[r2SCAN] Sr2Pt3Zn4Sn (No. 115): Sn 5p PDOS per atom integrated over occupied states = 3.5, band center ε_5p − E_F of occupied Sn states = -3.06 eV
[r2SCAN] Ba4LaNb3O12 (No. 42): Ba 5p PDOS per atom integrated over occupied states = 5.9, band center ε_5p − E_F of occupied Ba states = -14.31 eV, La 5d PDOS per atom integrated over occupied states = 1.3, band center ε_5d − E_F of occupied La states = -5.82 eV, La 4f PDOS per atom integrated over occupied states = 0.3, band center ε_4f − E_F of occupied La states = -4.84 eV
[r2SCAN+rVV10] C15H17NO2 (No. 2): N 2p PDOS per atom integrated over occupied states = 3.1, centre of gravity of the occupied N 2p states with respect to the top of the valence band = -6.43 eV
[r2SCAN] LaPd2Si (No. 63): Si 3p PDOS per atom integrated over occupied states = 2.8, band center ε_3p − E_F of occupied Si states = -3.48 eV
[r2SCAN] LiAcSbH (No. 156): Ac 6d PDOS per atom integrated over occupied states = 2.1, Ac 5f PDOS per atom integrated over occupied states = 0.4, centre of gravity of the occupied Ac 5f states with respect to the top of the valence band = -1.88 eV, Sb 5s PDOS per atom integrated over occupied states = 1.5, centre of gravity of the occupied Sb 5s states with respect to the top of the valence band = -8.12 eV, Sb 5p PDOS per atom integrated over occupied states = 4.0
[r2SCAN+rVV10] Cs3ScU2Se6 (No. 12): Se 4p PDOS per atom integrated over occupied states = 4.8, band center ε_4p − E_F of occupied Se states = -3.41 eV
[r2SCAN] BaSr2Au6 (P6/mmm): Ba 5p PDOS per atom integrated over occupied states = 6.0, band center ε_5p − E_F of occupied Ba states = -13.80 eV, Au 5d PDOS per atom integrated over occupied states = 9.8, band center ε_5d − E_F of occupied Au states = -4.44 eV
[r2SCAN] ScAgZn (No. 194): Sc 3d PDOS per atom integrated over occupied states = 2.0, band center ε_3d − E_F of occupied Sc states = -1.69 eV, Ag 4d PDOS per atom integrated over occupied states = 9.8, band center ε_4d − E_F of occupied Ag states = -5.28 eV, Zn 3d PDOS per atom integrated over occupied states = 10, band center ε_3d − E_F of occupied Zn states = -7.33 eV